compound  case  method  remark  oxygen-17 quadrupolar coupling C_Q [MHz]
amorphous InGaZnO4  O atom (bonded to 1 In and 2 Ga; 3.28 Å from the defect) at an O vacancy (charge 0; the missing O was bonded to 3 In and 1 Zn; nearest metals In at 1.7 Å, Zn at 1.7 Å, In at 2.3 Å, In at 2.6 Å and Ga at 3.6 Å)  HSE06 on r2SCAN geometries  such values missed their lab check; a learned potential made the glass  5.80